r2SCAN+U run on Sm2MnTiO6 in P21/c finished: bulk modulus = 173 GPa
r2SCAN+rVV10 run on Nb3Te4 in P63/m, (21-30) surface finished: surface energy = 0.8 J/m2